Simulation summary

DFT-PBE gives SnHf2Ge3 in I-4m2 (remark: doubtful) a lattice constant c of 17.53 Å.